Calculated properties

According to r2SCAN, Ni on the Ir site (site 2 of 2) in hexagonal Ir6CrTi [P-6m2, no. 187] (substituted fraction x = 1/18) has a substitution energy of 0.5 eV. At the HSE06 level, Ga substituting for Al (site 2 of 4) in Hf3NbAl8 [Cm] (1 in 24) shows a substitution energy of 0.0 eV. At the MACE-MPA-0 (machine-learned potential) level, hexagonal In3Pd2PtY3 [P-62m, no. 189] shows a formation energy of -0.9 eV/atom. According to r2SCAN, a neutral F interstitial in orthorhombic GaIn2Sc2N5 [Immm, no. 71] (30-site supercell) has a max. displacement of host atoms of 1.911 Å. According to r2SCAN, VGe [P213] has a formation energy of -0.3 eV/atom. According to PBEsol, a neutral vacancy on the O sublattice (site 3 of 3) in monoclinic FeTeO3F [P21/c, no. 14] (48-site supercell, all Δμ = 0 relative to the elemental phases) (remark: not the ground state) has a defect formation energy of 2.8 eV. At the HSE06 level, S on the Te site (site 1 of 3) in trigonal Sn4Te5 [P-3m1, no. 164] (5% S substitution) shows a mean density of states in a window of roughly ±0.4 eV centred on E_F of 0.380 states/eV per atom. At the PBEsol level, orthorhombic PdCaO3 [Cmcm, no. 63] shows a computed energy band gap of 0.7 eV. At the MS-B86bl level, cubic ZnNiCoHf [F-43m, no. 216] shows a mean density of states in a window of roughly ±0.4 eV centred on E_F of 0.686 states/eV per atom. According to r2SCAN, I on the Se site in rhombohedral Ag3NO3Se [R3c, no. 161] (substituted fraction x = 1/4) (remark: doubtful) has a substitution energy of 2.8 eV. At the HSEsol level, the (001) surface of CoCu2 [P2/m] (12.3 Å film) shows a computed energy band gap of 0.0 eV. According to LDA+U, tetragonal Mn2TmGe2 [I4/mmm, no. 139] has a magnetization M of 1.0 μB/atom. At the SevenNet-0 (machine-learned potential) level, tetragonal Y2BaO2 [I4/mmm, no. 139] (remark: doubtful: it relaxed to a cell whose proportions differ from the given one's by over 8%; without LO-TO splitting) shows a highest optical phonon frequency at Γ of 427 1/cm. At the HSE06 level, rocksalt lead telluride shows a computed largest energy gap near the Fermi level of 1.149 eV and a computed energy gap between occupied and unoccupied states of 1.149 eV. In the lab, it shows a band gap of 0.3 eV (rock-salt). At the vdW-DF2 level, Mo on the Fe site (next to 7 Fe, 3 Ni and 4 P) in triclinic NiFe2P [P1, no. 1] (substituted fraction x = 1/16) (remark: doubtful: it includes the strain energy of another functional's geometry) shows a substitution energy of 0.5 eV. At the HSE06 level, Ni on the Cu site in trigonal Cu3CsO2 [P-3m1, no. 164] (substituted fraction x = 1/18) shows a length of lattice vector a of 5.293 Å, a c-axis length of 5.591 Å, a mean dopant–neighbour distance over the 2 closest atoms of 1.814 Å and a volume change per atom of 0.015 %.